Simulation summary

Q: What does DFT-PBEsol give for CdHg2S3 (I-4m2)?
A: The theoretical band-gap energy is 0.00 eV.

Task: estimate the B1WC result for KNaCdTe2 (I-4m2).
Answer: theoretical band-gap energy 1.81 eV

Q: What does optB88-vdW give for ZnTeO4 (P2/c) ((010)-plane biaxial strain: +1.2%)?
A: The theoretical band-gap energy is 0.99 eV.

Q: What does GW (G₀W₀@HSE06) give for Li2GeS3 (lithium metathiogermanate) (Cc)?
A: The theoretical band-gap energy is 4.73 eV.

Q: What does DFT-HSE06 give for LaPd2In (R-3m)?
A: The theoretical band-gap energy is 0.00 eV.

Task: estimate the GW (G₀W₀@LDA) result for Ca2MgSe3 (P-3m1).
Answer: theoretical band-gap energy 3.54 eV

Q: What does DFT-HSE06 give for SrZn2F6 (P-31m) (under uniaxial strain of -1% in the [1-100] direction)?
A: The theoretical band-gap energy is 7.14 eV.

Task: estimate the DFT-r2SCAN result for BiSO3F (P2_1/m).
Answer: theoretical band-gap energy 3.80 eV

Q: What does PBE0 give for wurtzite InN (P63mc) (-1.5% biaxial strain in the (10-10) plane)?
A: The theoretical band-gap energy is 1.30 eV.
In the lab, unstrained InN (P63mc) shows a band gap of 0.7 eV (approximate).

Task: estimate the HSE06+D3 result for TeSe2 (C2) (under uniaxial strain of +0.8% in the [010] direction) (remark: doubtful: the k-points may have missed a band edge, or a crossing of bands).
Answer: theoretical band-gap energy 1.63 eV

Task: estimate the DFT-HSE06 result for Co3Al2Ge2 (Immm) (+1% biaxial strain in the (100) plane).
Answer: theoretical band-gap energy 0.00 eV

Q: What does DFT (LDA) give for Sr2SnSiGe (Pm)?
A: The theoretical band-gap energy is 0.00 eV.

Q: What does DFT-HSE06 give for NiCuAl (Imm2) (fixed PtCuAl cell)?
A: The theoretical band-gap energy is 0.00 eV.

Task: estimate the DFT-r2SCAN result for Ir3RhIn4 (Im-3m).
Answer: theoretical band-gap energy 0.00 eV

Task: estimate the DFT-HSE06 result for CsRb2Ir3Se6 (Cm).
Answer: theoretical band-gap energy 1.96 eV

Task: estimate the DFT-HSE06 result for CaRu2S4O2 (C2).
Answer: theoretical band-gap energy 0.00 eV